Computed values

PbCd3S4(010) (#8), 6.3 Å film
functional: HSE06
mean NN distance: 2.509 Å
distance between the top and bottom atomic planes of the slab: 5.016 Å
minimum nearest-neighbour distance: 2.448 Å

Ti2InS(11-20) (#160), 5.0 Å film
functional: PBEsol
mean NN distance: 2.428 Å
distance between the top and bottom atomic planes of the slab: 3.894 Å
minimum nearest-neighbour distance: 2.302 Å

ordered Cd0.25Zn0.75Se0.5Te0.5(11-20) (#160), 6.3 Å film
functional: HSE06
mean NN distance: 2.514 Å
distance between the top and bottom atomic planes of the slab: 4.735 Å
minimum nearest-neighbour distance: 2.393 Å

TiIr, film, in (010) orientation,, about 8 Å thick ({110} on the underlying tetragonal axes), with Ni for the outermost Ir
functional: PBEsol
mean NN distance: 2.515 Å
distance between the outermost atomic planes: 6.009 Å
nearest-neighbour distance from a substitution site to the rest of the slab: 2.448 Å

Au3ZnSn3 (R-3), (11-20) surface, 7.9 Å film
functional: r²SCAN
mean NN distance: 2.659 Å
distance between the top and bottom atomic planes of the slab: 6.263 Å
minimum nearest-neighbour distance: 2.540 Å

Ru2CoAl2(001) (#139), 14.0 Å film
functional: r²SCAN
mean NN distance: 2.514 Å
distance between the top and bottom atomic planes of the slab: 12.24 Å
minimum nearest-neighbour distance: 2.467 Å

Co2AgCu2Al5(010) (#8), 6.0 Å film
functional: r²SCAN
mean NN distance: 2.417 Å
distance between the top and bottom atomic planes of the slab: 4.348 Å
minimum nearest-neighbour distance: 2.324 Å

NiCuAl2 (R3m), (11-20) surface, 6.8 Å film
functional: r²SCAN
mean NN distance: 2.406 Å
distance between the top and bottom atomic planes of the slab: 5.620 Å
minimum nearest-neighbour distance: 2.302 Å

W2PtPd3(110) (#25), 6.8 Å film
functional: r²SCAN
mean NN distance: 2.664 Å
distance between the top and bottom atomic planes of the slab: 4.649 Å
minimum nearest-neighbour distance: 2.612 Å

Zr2Nb2C3(11-20) (#166), 6.4 Å film
functional: r²SCAN
mean NN distance: 2.124 Å
distance between the top and bottom atomic planes of the slab: 5.083 Å
minimum nearest-neighbour distance: 2.065 Å

Sc3S2(11-20) (#166), 5.3 Å film
functional: r²SCAN
mean NN distance: 2.501 Å
distance between the top and bottom atomic planes of the slab: 3.884 Å
minimum nearest-neighbour distance: 2.462 Å

Ag4SiO4 (P42/n), (001) surface, 7.0 Å film
functional: HSE06
mean NN distance: 1.858 Å
distance between the top and bottom atomic planes of the slab: 6.680 Å
minimum nearest-neighbour distance: 1.616 Å

VHf3NbC5, film, in (010) orientation,, about 9 Å thick (on the ordered crystal's own axes), with Ti for the outermost Nb
functional: PBEsol
mean NN distance: 2.169 Å
distance between the outermost atomic planes: 6.874 Å
nearest-neighbour distance from a substitution site to the rest of the slab: 2.101 Å

MgIn2P2(10-10) (#194), 13.6 Å film
functional: r²SCAN
mean NN distance: 2.610 Å
distance between the top and bottom atomic planes of the slab: 13.91 Å
minimum nearest-neighbour distance: 2.568 Å

TaNbWSi6(100) (#42), 6.9 Å film
functional: r²SCAN
mean NN distance: 2.565 Å
distance between the top and bottom atomic planes of the slab: 4.663 Å
minimum nearest-neighbour distance: 2.474 Å

rock-salt YS (Fm-3m), (001) surface, 16.4 Å film
functional: r²SCAN
mean NN distance: 2.698 Å
distance between the top and bottom atomic planes of the slab: 14.15 Å
minimum nearest-neighbour distance: 2.603 Å

Ti3RuZn2, film, in (101) orientation,, about 9 Å thick ({310} on the underlying cubic axes), with Hf for the outermost Ti
functional: PBEsol
mean NN distance: 2.624 Å
distance between the outermost atomic planes: 7.957 Å
nearest-neighbour distance from a substitution site to the rest of the slab: 2.572 Å

CaCu2Al(10-10) (#194), 3.6 Å film
functional: r²SCAN
mean NN distance: 2.538 Å
distance between the top and bottom atomic planes of the slab: 3.015 Å
minimum nearest-neighbour distance: 2.476 Å

aragonite (CaCO3), (001) slab, 4.0 Å film
functional: HSE06
mean NN distance: 1.482 Å
distance between the top and bottom atomic planes of the slab: 3.686 Å
minimum nearest-neighbour distance: 1.273 Å

YNi6Ge6(10-11) (#191), 3.8 Å film
functional: r²SCAN
mean NN distance: 2.354 Å
distance between the top and bottom atomic planes of the slab: 3.557 Å
minimum nearest-neighbour distance: 2.303 Å

MnCo3(11-20) (#187), 4.9 Å film
functional: PBEsol
mean NN distance: 2.343 Å
distance between the top and bottom atomic planes of the slab: 4.342 Å
minimum nearest-neighbour distance: 2.310 Å

SrCoRuGe2(100) (#119), 8.2 Å film
functional: r²SCAN
mean NN distance: 2.485 Å
distance between the top and bottom atomic planes of the slab: 6.550 Å
minimum nearest-neighbour distance: 2.271 Å

SrMgAg2Zn2 (P-3m1), (11-20) surface, 6.8 Å film
functional: r²SCAN
mean NN distance: 2.775 Å
distance between the top and bottom atomic planes of the slab: 4.535 Å
minimum nearest-neighbour distance: 2.595 Å

HfZr2NbN4(110) (#123), 4.5 Å film
functional: r²SCAN
mean NN distance: 2.181 Å
distance between the top and bottom atomic planes of the slab: 2.734 Å
minimum nearest-neighbour distance: 2.119 Å